DFT results

Calculations on Au_Ta in a-TaB2 (averaged over sites) with DFT-r2SCAN (remark: not checked against measurements; a learned potential made the glass; some hops end in hardly any well; some hops differ from the host atom's; only 2 sites gave a value; sites were chosen for an easy hop of the host's atom) yield an activation energy of the vacancy hop relative to Ta's own (barrier difference less binding) of -2.30 eV.